* monoclinic HfO2 (P21/c), F on O's site next to interstitial N, charge 0, on the O site with 3 Hf at 2.04 to 2.14 Å, atom: N with 1 O at 1.51 Å and 3 Hf at 2.10 to 2.15 Å, part of the defect: r2SCAN ΔSCF (remark: such values missed their lab check) N 1s XPS chemical shift vs. N on the O site (q = -1) 2.31 eV, initial-state N 1s binding-energy shift with respect to the N_O defect with charge -1 1.95 eV, final-state component of the N 1s CLS (vs. N_O with q = -1) 0.36 eV
* the gas-phase dissociative ionization e⁻ + RuO2Br2 → RuOBr2 + O⁺ + 2 e⁻: r2SCAN-D4//ωB97X-D3(BJ) (remark: not checked against measurements; a ground state's spin is unsure) thermodynamic threshold (T = 0 K) 18.04 eV
* transition state for the gas-phase ligand-exchange reaction SiHCl3 + Al(CH3)3 → SiHCl2CH3 + Al(CH3)2Cl, reaction path with spin multiplicity 1: ωB97X-D3(BJ) length of the breaking Si–Cl bond 2.29 Å, Mayer bond index of the breaking Si···Cl bond 0.68, length of the breaking Al–C bond 2.20 Å, Mayer bond index of the breaking Al···C bond 0.42, bond-forming Si···C distance 2.04 Å, BO_Mayer(Si–C) of the forming bond 0.83
* CH3C(C)CHC(C)CH(ads) on Ru(0001): rev-vdW-DF2 shortest adsorbate-to-substrate C–Ru bond distance 1.96 Å, r_max(C–C), adsorbate-internal bonds 1.51 Å